First-principles data

Q: What does r²SCAN+D3(BJ) give for an atomically thin sheet of Sb2SSe2?
A: The VBM depth below vacuum is 5.56 eV.

Task: estimate the SCAN+rVV10 result for an atomically thin sheet of PbAt2 (2L, θ = 0°, At aligned over a deeper At atom).
Answer: VBM depth below vacuum 5.98 eV

Q: What does PBEsol+D3(BJ) give for an atomically thin sheet of SiS2 (2L, θ = 0°, S aligned over a deeper S atom)?
A: The VBM depth below vacuum is 6.27 eV.

Q: What does HISS give for a sheet of VSe2H (two layers, turned 180°, Se over H)?
A: The VBM depth below vacuum is 6.11 eV.

Q: What does r²SCAN+D3(BJ) give for an atomically thin sheet of Ca2In2S5 (parallel-stacked bilayer, S on top of In)?
A: The VBM depth below vacuum is 5.89 eV.

Task: estimate the PBEsol result for an atomically thin sheet of HfSSe.
Answer: VBM depth below vacuum 5.94 eV

Q: What does r²SCAN+D3(BJ) give for an atomically thin sheet of SrH2S2 (parallel-stacked bilayer, H on top of S)?
A: The VBM depth below vacuum is 5.46 eV.

Task: estimate the PBEsol+D3(BJ) result for a sheet of GaAlSeS (two layers, parallel, Se over Se) (remark: doubtful).
Answer: VBM depth below vacuum 5.03 eV

Task: estimate the HSE12 result for an atomically thin sheet of Po2Bi2S (bilayer, 180° twist, Po on top of Po).
Answer: VBM depth below vacuum 5.19 eV

Task: estimate the r²SCAN+D3(BJ) result for an atomically thin sheet of SiP (double layer, interlayer rotation 180°, P at the Si top site).
Answer: VBM depth below vacuum 5.67 eV

Q: What does r²SCAN+rVV10 give for an atomically thin sheet of In2SeS (bilayer, 0° twist, S at the hollow site) (remark: doubtful)?
A: The VBM depth below vacuum is 6.00 eV.

Q: What does r²SCAN+rVV10 give for an atomically thin sheet of PbSnSe2 (remark: doubtful)?
A: The VBM depth below vacuum is 5.95 eV.